monolayer MoSSe (S side down) on Hf(10-10) by r2SCAN+rVV10 (remark: the sheet didn't stay whole) → work of separation without relaxation 6.155 J m⁻², equilibrium interlayer distance deq 1.303 angstrom, contact work function 4.005 eV, E_vac(with sheet) − E_vac(without sheet) 0.679 eV
Be in place of Ga at the interface of HfN(111) on GaN(0001), 2.85×10¹⁴ per cm² by DFT (r2SCAN) (remark: another sort of site lies lower; the reference site may not be converged; a lone dopant may differ; an idealized interface; this method failed its lab check on Si and Ge) → energy of segregation to the interface from within GaN -1.25 eV